Simulation summary

1. Pt2MoTeSe5 (Cm): MACE-MPA-0 (machine-learned potential) (remark: doubtful: it relaxed to a cell whose proportions differ from the given one's by over 8%) bulk modulus K 27 GPa
2. Ir5Ta (C2/m, No. 12): r2SCAN bulk modulus K 350 GPa
3. ordered Cs0.5K0.5CaBi (P4mm, No. 99): LDA+SOC bulk modulus K 19 GPa
4. ScHfP (P4/nmm): PET-OMAD-S (machine-learned potential) bulk modulus K 115 GPa
5. LuIn3 (Pm-3m): PBEsol bulk modulus K 63 GPa
6. Cr2FeN (P63/mmc): r2SCAN bulk modulus K 299 GPa
7. AlNb2TiC2 (P63/mmc, No. 194): r2SCAN bulk modulus K 201 GPa
8. Hf3TaC4 (Pm-3m): PET-MAD-S 1.6 (machine-learned potential) bulk modulus K 236 GPa